Calculated properties

| Formula | Symmetry | System | Functional | Remark | Result |
|---|---|---|---|---|---|
| antiperovskite Cr₃PtN | - | substitutional boron on the nitrogen site (BN), 1 in 8 | HSE | doubtful: the cells may be in different spin or electronic states, so their differences needn't come from the stated change | net magnetic moment of the simulation cell (spin only) 90.97 μ_B |
| indium aluminum arsenide InAl₅As₆ | C2 | (100)-oriented surface, 6.1 Å film | PET-OMAD-S (machine-learned potential) | - | surface energy 0.79 J/m^2 |
| lanthanum platinum arsenide LaPtAs | - | (110) thin film, about 7 Å thick (on the ordered crystal's own axes), with Gd for the outermost La | HSE | - | magnetic moment per atom 0.93 μB per atom |
| Pt2Pd3Zn2 | C2/m | - | r2SCAN+SOC | doubtful: it includes the strain energy of another functional's geometry | enthalpy of formation -0.35 eV/atom |
| lanthanum silver oxide La₄Ag₂O | I4/mmm | - | WC | - | DOS near E_F (about ±0.2 eV) 0.855 states/eV per atom |
| AlInB₄N₂Sb₄ | Cm | - | HISS | doubtful: the average over energy may be far from the value at the Fermi level itself, and can even change the other way | DOS near E_F (about ±0.4 eV) 0.041 states/eV per atom |
| intermetallic MgIr₂Zn₆ | R3̄m | - | GGA-PBEsol | - | bulk modulus B 151 GPa |
| ZrNi5B2 | Immm | - | PET-OMat-S (machine-learned potential) | - | lowest Γ-point phonon frequency excluding acoustic modes (imaginary reported as negative) 111.2 cm^-1 |
| titanium zinc oxide Ti₃ZnO | Cmcm | neutral titanium vacancy (VTi) (site 2 of 2), 30-atom cell, from the pure elements | HSE | doubtful: it includes the strain energy of another functional's geometry | ΔE_f 2.26 eV |
| Tl2GeF6 | Fm-3m | (110) surface, 9.0 Å film | GGA-PBEsol | - | surface energy 0.12 J/m^2 |
| intermetallic ZrMnRh₂ | Fm3̄m | (110)-oriented surface, 4.4 Å film | PBEsol+DMFT | - | maximum dynamically screened moment of a d shell in the paramagnetic state 4.005 μ_B; largest unscreened (instantaneous) d-shell local moment 4.097 μ_B |
| barium gold aluminum silicide Ba₂Au₂Al₆Si₃ | I4mm | substitutional cadmium on the aluminum site (CdAl) (next to 1 Al and 4 Au), 1 in 12 | r²SCAN | - | DOS near E_F (about ±0.4 eV) 0.314 states/eV per atom |
| niobium copper telluride NbCuTe₂ | P2₁/m | (001)-oriented surface, 20.6 Å film | HSE | doubtful: it includes the strain energy of another functional's geometry | surface energy 0.44 J/m^2 |
| Pt3PdNi4 | P4mm | - | optB88-vdW | - | DOS near E_F (about ±0.4 eV) 1.489 states/eV per atom; degree of spin polarisation around E_F -36.28 %; maximum local spin moment 0.749 μ_B |
| Pb₃CdSSe₃ | Imm2 | 2D sheet, 1 layer | rVV10 | - | enthalpy of formation -0.38 eV/atom |
| SrIrIn2 | Cmcm | (001) surface, 8.0 Å film | HSE | doubtful: it includes the strain energy of another functional's geometry | surface energy 0.90 J/m^2 |
| intermetallic BaZnAl₃ | I4̄m2 | - | MS0 | - | DOS near E_F (about ±0.2 eV) 0.331 states/eV per atom |
| magnesium yttrium oxide MgY₃O | R3̄m | substitutional lead on the magnesium site (PbMg), 1 in 7 | r²SCAN | - | DOS near E_F (about ±0.4 eV) 0.550 states/eV per atom |
| YScSe2 | P-3m1 | - | PET-OMat-S (machine-learned potential) | - | lowest Γ-point phonon frequency excluding acoustic modes (imaginary reported as negative) 145.9 cm^-1 |
| intermetallic Ti₂CrCo | Fm3̄m | (110)-oriented surface, 4.2 Å film | vdW-DF-C09 | - | magnetic moment per atom 0.61 μB per atom |
| hafnium palladium silicide Hf₂PdSi₂ | C2/m | - | AM05 | - | DOS near E_F (about ±0.2 eV) 0.400 states/eV per atom |
| intermetallic Ti₁₃Co₂ | P1̄ | neutral titanium antisite on the cobalt site (TiCo), 30-atom cell, Ti-rich | HSE | doubtful: it includes the strain energy of another functional's geometry | ΔE_f 1.47 eV |
| magnesium gold arsenide Mg₄Au₃As | R3̄m | (101̄0)-oriented surface, 4.0 Å film | HSE | - | calculated E_gap 0.00 eV |
| intermetallic Ti₂NbSn | P4₂/mmc | - | SOGGA11 | - | DOS near E_F (about ±0.4 eV) 1.404 states/eV per atom |